According to optB86b-vdW on r2SCAN geometries, Pd diffusing by the vacancy mechanism in MoSi₂ in I4/mmm (on Mo's site, paired with a vacancy of Mo) (remark: not checked against measurements; may not be converged with the cell's size) has a vacancy–solute binding energy, positive for attraction of 0.25 eV.